Calculated properties

| Compound | Space group | Theory | Result |
|---|---|---|---|
| B$_{6}$Co$_{20}$V$_{3}$ | Fm$\bar{3}$m | r2SCAN meta-GGA | largest atomic moment 1.48 μB; magnetisation 0.90 T; size of the spin polarisation at Fermi level 50 % |
| sodium manganese silicate (Na$_{2}$MnSiO$_{4}$) | Pc | HSE06, on the structure from r2SCAN | electronic permittivity 2.57 |
| BSeTa | R$\bar{3}$m | r2SCAN+rVV10 | density 9.95 g/cm³; energy above competing phases -34 meV/atom; cohesive energy 6.62 eV/atom; states at Fermi level 0.16 per eV per atom |
| Ni$_{9}$Sb$_{2}$Si | R$\bar{3}$m | r2SCAN meta-GGA | volume 11.9 Å³ per atom |